Simulation summary

formula; space group; case; theory; result
EuCuSeF; P4/nmm, no. 129; -; DFT (r2SCAN); "bulk-to-shear modulus ratio 2.40; longitudinal wave velocity 3.82 km s⁻¹; transverse elastic wave velocity v_t 1.98 km s⁻¹; average elastic wave velocity v_m 2.21 km s⁻¹; Debye characteristic temperature 253 K; lower limit of lattice thermal conductivity 0.64 W/(m K)"
YSnTe; P4/nmm; -; r2SCAN+rVV10; "⟨q_Bader⟩(Y) 1.74 e; ⟨q_Bader⟩(Sn) -0.53 e; ⟨q_Bader⟩(Te) -1.21 e"
PrPd2Ge; Pnma, no. 62; -; DFT (r2SCAN); bulk elastic modulus 115 GPa
Y6Ge2SbSe3; C2/m, no. 12; Mössbauer signal from 121Sb nuclei; r2SCAN+rVV10; "isomer shift at Sb nuclei (InSb standard) 1.60 mm/s; eQV_zz(Sb) -0.92 mm/s; EFG V_zz (Sb) 2.09 ×10²¹ V/m²; η of the EFG at Sb 0.31"
SrRhAs2; Imm2, no. 44; -; DFT (r2SCAN); "occupation n_4d per Rh atom 8.2; centroid of the occupied Rh 4d PDOS (E_F = 0) -3.39 eV; occupation n_4s per As atom 1.7; centroid of the occupied As 4s PDOS (E_F = 0) -11.43 eV; occupation n_4p per As atom 3.8; centroid of the occupied As 4p PDOS (E_F = 0) -3.54 eV"
La6RhGe2S14; P1; -; DFT (r2SCAN); "stiffness matrix element C24 0.4 GPa; stiffness matrix element C25 -1.4 GPa; stiffness matrix element C26 -0.5 GPa; stiffness matrix element C34 -1.0 GPa; stiffness matrix element C35 0.0 GPa; stiffness matrix element C36 0.4 GPa"
Sc6Cu5Ag; Cmmm; -; DFT (r2SCAN); "bare plasma frequency ω_pl 4.85 eV; Fermi-surface rms average of v_F 4.97 ×10⁵ m/s; product of electrical resistivity ρ and carrier mean free path λ 10.9 ×10⁻¹⁶ Ω m²; minimum plasma energy ħω_p 4.78 eV; largest intraband plasma frequency 4.98 eV; best-axis ρλ 10.5 ×10⁻¹⁶ Ω m²"
BaLuCuSe3; Cmcm, no. 63; -; r2SCAN+rVV10; "occupation n_5p per Ba atom 6.0; VBM-referenced center of mass of the occupied Ba 5p partial DOS -13.17 eV; occupation n_5d per Lu atom 2.0; occupation n_4f per Lu atom 14; VBM-referenced center of mass of the occupied Lu 4f partial DOS -4.92 eV; occupation n_3d per Cu atom 9.8"
La2Hf2O7; P2_1, no. 4; -; DFT (r2SCAN); "hole effective mass along [010] 8.8 mₑ; m*_h (17° off [101]) 9.3 mₑ; m*_h (12° off [10−1]) 13 mₑ"
BaAgW2O8; P-1, no. 2; -; DFT (r2SCAN); "stiffness matrix element C45 3.6 GPa; stiffness matrix element C46 -12.7 GPa; stiffness matrix element C56 11.0 GPa"
Sr2Ni3F10; C2/m, no. 12; -; r2SCAN+U; "stiffness matrix element C44 30.5 GPa; stiffness matrix element C55 28.9 GPa; stiffness matrix element C66 23.6 GPa; stiffness matrix element C15 0.2 GPa; stiffness matrix element C25 1.8 GPa; stiffness matrix element C35 9.0 GPa"
FrKSb3; Fmmm; -; r2SCAN+rVV10; "reflectance at a wavelength of 450 nm 29 %; reflectance at a wavelength of 550 nm 28 %; reflectance at a wavelength of 633 nm 24 %; reflectance at a wavelength of 650 nm 23 %"
Cu3Si2; R-3m, no. 166; -; DFT (r2SCAN); "wavelength at the reflectance minimum 630 nm; reflectance at the dip minimum 67 %"
Ba4Nb3O12; P6_3mc, no. 186; -; hybrid DFT (HSE06); calculated energy band gap 0.00 eV
C14H18N4O4S2; P-1, no. 2; -; r2SCAN+rVV10; CBM effective mass 7.10 mₑ
SrZn3; Pnma, no. 62; -; DFT (r2SCAN); "ħω_p (intraband, unscreened) 3.66 eV; lowest bare plasma energy over all polarisations 3.35 eV; lowest bulk plasmon energy 10.68 eV; −ε′/ε″ (633 nm) 0.87; opaque-surface solar absorptance α_sol 30 %; fraction of daylight transmitted by a 10-nm-thick film 31 %"
NpSi3; Pm-3m, no. 221; Mössbauer signal from 237Np nuclei; DFT (r2SCAN); isomer shift at Np nuclei (NpAl2 standard) -2 mm/s
Sr3Pd4Ga4; I-43m, no. 217; -; DFT (r2SCAN); "Sr 4d PDOS at E_F (states/eV/Sr atom) 0.22; Pd 4d PDOS at E_F (states/eV/Pd atom) 0.11; Ga 4s PDOS at E_F (states/eV/Ga atom) 0.046; Ga 4p PDOS at E_F (states/eV/Ga atom) 0.30"
Sr2Au4Ga3Bi; P-4m2, no. 115; -; DFT (r2SCAN); "occupation n_5d per Au atom 9.6; centroid of the occupied Au 5d PDOS (E_F = 0) -4.94 eV; occupation n_4s per Ga atom 1.5; centroid of the occupied Ga 4s PDOS (E_F = 0) -6.26 eV; occupation n_4p per Ga atom 2.5; centroid of the occupied Ga 4p PDOS (E_F = 0) -2.99 eV"
Ba2Pd3CuGe4; P-4m2, no. 115; -; DFT (r2SCAN); "average QTAIM atomic volume of Ba 24.4 Å3; average QTAIM atomic volume of Pd 21.5 Å3; average QTAIM atomic volume of Cu 16.1 Å3; average QTAIM atomic volume of Ge 19.8 Å3"
PtInGe; P4/nmm; -; DFT (r2SCAN); "C_abs/V of a small sphere in water (400–700 nm) 21 μm²/μm³; C_abs/V of a small sphere in water (700–1350 nm) 3.4 μm²/μm³"
Y3AlTe6; Cmc2_1, no. 36; -; r2SCAN+rVV10; "bulk-to-shear modulus ratio 2.06; longitudinal wave velocity 3.71 km s⁻¹; transverse elastic wave velocity v_t 2.01 km s⁻¹; average elastic wave velocity v_m 2.25 km s⁻¹; Debye characteristic temperature 210 K; lower limit of lattice thermal conductivity 0.43 W/(m K)"
BiScS2; R-3m, no. 166; -; DFT (r2SCAN); "imaginary part of the interband dielectric function at 3 eV 11; imaginary part of the interband dielectric function at 5 eV 6.6"
La12GaSi5; Immm; -; DFT (r2SCAN); "EFG V_zz (Ga) -4.79 ×10²¹ V/m²; η of the EFG at Ga 0.73; magnitude of the Ga quadrupole coupling constant 19.8 MHz; maximum gallium nuclear quadrupole resonance (NQR) frequency 10.7 MHz"